Simulation summary

Crystal, Space group, Case, Functional, Remark, Result
NbCu₃O₄(110) surface, I4̄2m, a different cut, r2SCAN meta-GGA, perhaps lowered by a distortion, surface energy γ 0.52 J/m^2
D019 Ni₃Zr(0001) surface, P6₃/mmc, without spin polarization, r2SCAN meta-GGA, -, surface energy γ 2.18 J/m^2
zinc-blende BeTe, -, substitutional lead on the tellurium site, "r2SCAN, against HSE06's band edges", -, position of the defect's donor level below E_CBM 2.00 eV; acceptor energy level E_A measured from the top of the valence band 1.52 eV; depth of the defect's deepest level from the nearer band edge 1.18 eV
Zr₅Ge₄, P4₁2₁2, -, r2SCAN meta-GGA, -, shear modulus μ 78 GPa; modulus of elasticity in tension 195 GPa
NiZr₂Ge₂, C2/m, -, r2SCAN meta-GGA, -, D_calc 7.62 g/cm^3; signed distance to the hull of all other phases (positive above) 18 meV atom⁻¹; E_coh 5.60 eV/atom; total density of states (TDOS) at E_F 0.58 per eV per atom
W₇FeY₁₆O₄₈, P1, -, r2SCAN0, -, calculated band gap 3.93 eV
Sn₃Ba₂O₈(100) surface, C2/m, -, r2SCAN meta-GGA, -, E_vac − E_CBM (semilocal DFT) 0.38 eV; ionization potential (semilocal DFT) 3.23 eV
Zn₃RhCa₂, R3̄m, -, r2SCAN meta-GGA, -, shear modulus μ 34 GPa; modulus of elasticity in tension 88 GPa
RuSc₅(101) surface, C2/m, -, r2SCAN+rVV10, -, E_vac − E_F 3.50 eV
Pd₂CoLa₆, P6̄2m, -, r2SCAN meta-GGA, -, largest local moment 0.82 μ_B; saturation magnetisation μ_0M_s 0.00 T; absolute spin polarisation at the Fermi level 0.00 %; energy by which FM order is favored over the best competing order -11 meV per magnetic atom
Sn₂NaTe₃, C2/m, -, r2SCAN+rVV10, -, E_form -0.48 eV/atom
MoZrN(110) surface, P4/nmm, slab: large, r2SCAN meta-GGA, -, DFT-r2SCAN adsorption energy of atomic hydrogen -0.956 eV